Task: estimate the DFT (PBEsol) result for a (11-20) film of In2PSb (about 8 Å thick (on the ordered crystal's own axes), with As for the outermost P).
Answer: work function Φ 4.06 eV

Task: estimate the Stillinger-Weber (force field) result for Cd4Se3S in P-43m.
Answer: bulk modulus 55 GPa

Task: estimate the DFT (PBEsol) result for a thin (110)-oriented layer of AuInSn$_2$ (about 7 Å thick (on the ordered crystal's own axes), with Pd for the outermost In).
Answer: average nearest-neighbor distance ⟨d$_{NN}$⟩ 2.820 Å, thickness t measured between outermost atomic centres 4.917 Å and nearest-neighbour distance from a substitution site to the rest of the slab 2.684 Å

Q: What does PBE0@PBE give for MgCdSe$_2$ in I$\bar{4}$2d, tetragonal?
A: The theoretical E$_{gap}$ is 3.15 eV.

Task: estimate the DFT (PBEsol) result for SnSi$_2$O$_6$ in C222, orthorhombic.
Answer: formation energy from the elements -2.31 eV per atom

Task: estimate the DFT (LDA) result for a (001) slab of pyrite-type GeO$_2$ (7.1 Å film).
Answer: E$_{vac}$ − E$_{CBM}$ 6.79 eV

Task: estimate the SevenNet-0+D3(BJ) (machine-learned potential) result for Sr$_2$ZrTiO$_6$ in P4/mmm, tetragonal.
Answer: volume per atom 13.3 Å^3/atom

Q: What does mBJ give for P incorporated on the S sublattice (PS) (site 4 of 4) in CdZn$_2$S$_2$Se in Cm, monoclinic (25% P)?
A: The theoretical max. energy gap near E$_F$ is 1.725 eV and the theoretical energy gap between occupied and unoccupied states is 0.000 eV.